Computed values

Ti4InAlN2 (P-6m2, No. 187) | DFT (r2SCAN) | orbital-resolved DOS at E_F for Ti 3d (eV⁻¹ per Ti atom) 0.83 | orbital-resolved DOS at E_F for In 5s (eV⁻¹ per In atom) 0.008 | orbital-resolved DOS at E_F for In 5p (eV⁻¹ per In atom) 0.12 | orbital-resolved DOS at E_F for Al 3p (eV⁻¹ per Al atom) 0.15 | orbital-resolved DOS at E_F for N 2p (eV⁻¹ per N atom) 0.040
Ca6Sb2PS (P21/c, No. 14) | r2SCAN+rVV10 | n(Sb 5s) per atom summed over filled states 1.8 | E_F-referenced center of mass of the occupied Sb 5s partial DOS -9.54 eV | n(Sb 5p) per atom summed over filled states 4.9 | E_F-referenced center of mass of the occupied Sb 5p partial DOS -2.61 eV | n(P 3p) per atom summed over filled states 5.0 | E_F-referenced center of mass of the occupied P 3p partial DOS -2.75 eV